Calculated properties

TaZr₃CN₃ (Pmm2, orthorhombic), on the lattice of HfZr3CN3 / r2SCAN meta-GGA (remark: doubtful: the k-mesh, or the interpolation on it, may be too coarse) / density of electronic states g(E) within roughly 0.2 eV on either side of the Fermi level 0.330 states/eV per atom
Ge₃C (R-3m, rhombohedral), +2.4% biaxial strain in the (0001) plane / HSE06 hybrid DFT / density of electronic states g(E) within roughly 0.2 eV on either side of the Fermi level 0.060 states/eV per atom / energy difference ΔE with respect to the unstrained lattice 13.33 meV per atom / mean in-plane stress (negative in compression) 4.942 GPa